Computed values

ScZr4Cu in P4/mmm, (101) facet, 12.3 Å film by vdW-DF3-opt1 (remark: doubtful: it includes the strain energy of another functional's geometry) -> surface energy σ 1.87 J/m^2
Sn4SbAs2 in I-42m, (101) facet, 15.7 Å film by r2SCAN+D3(BJ) -> surface energy σ 0.55 J/m^2
AuGaS2 in R-3m, (11-20) facet, 3.6 Å film by optB88-vdW (remark: doubtful: it includes the strain energy of another functional's geometry) -> surface energy σ 0.24 J/m^2
Pb3SnSe4 in C2/m, (010) facet, 4.3 Å film by GGA-PBEsol -> surface energy σ 0.26 J/m^2
Sc6Sb5Te in C2/m, (010) facet, 6.2 Å film by r²SCAN -> surface energy σ 1.24 J/m^2
V2AuS4 in Imm2, (110) surface, 12.3 Å film by r2SCAN+SOC (remark: doubtful: it includes the strain energy of another functional's geometry) -> surface energy σ 0.93 J/m^2
Hf3P in Cmcm, (010) facet, 15.4 Å film by HSE (remark: doubtful: it includes the strain energy of another functional's geometry) -> surface energy σ 2.07 J/m^2
Ca5Zn4Ge in P4/mmm, (110) facet, 10.1 Å film by PET-OMat-S (machine-learned potential) -> surface energy σ 0.56 J/m^2